Simulation summary

formula; symmetry; case; method; calculated band gap [eV]
C3NH5Br; -; two-dimensional (2D) nanosheet; SCAN; 4.37
PbAg2SiSe2Te2; C2; -; PBEsol; 0.55
ordered PuAs0.75P0.25; Pm-3m; -; HISS; 0.00
ZnMgSSe; Pm; +1.6% biaxial strain in the (001) plane, other dimensions held; HSE06; 3.03